{"formula": "loss of one F atom from adsorbed Zn(C2H5)F to the Ru(0001) surface, leaving Zn(C2H5)* and F*", "xc": "rev-vdW-DF2", "Zn-F distance in the transition state (breaking bond) [Å]": 2.48, "magnitude of the transition state's imaginary frequency (rigid slab) [cm-1]": 115, "net Bader charge on the adsorbate in the transition state [e]": -0.34, "zero-point correction to the forward barrier [eV]": 0.01}
{"formula": "ZnF* → Zn* + F* on Ir(111)", "xc": "rev-vdW-DF2", "Zn-F distance in the transition state (breaking bond) [Å]": 3.63, "magnitude of the transition state's imaginary frequency (rigid slab) [cm-1]": 46, "net Bader charge on the adsorbate in the transition state [e]": -0.15, "zero-point correction to the forward barrier [eV]": 0.00}